HSE06 on r2SCAN geometries run on amorphous InGaZnO4 (cooled at 270 K/ps), O atom (of a hydroxyl; neighbours Zn at 2.04 Å (which has 4 O), Zn at 2.08 Å (4 O), Ga at 2.17 Å (3 O); H at 0.979 Å; 0.98 Å from the defect) at interstitial H (charge -1; as a hydroxyl; nearest metals Zn at 2.4 Å, Zn at 2.5 Å, Ga at 2.5 Å, Zn at 2.9 Å and Zn at 3.1 Å) (remark: such values missed their lab check; a learned potential made the glass; metals trap two of the electrons, and in HSE06 such forms are almost never as stable as charge +1) finished: ¹⁷O C_Q = -5.39 MHz, EFG tensor asymmetry = 0.79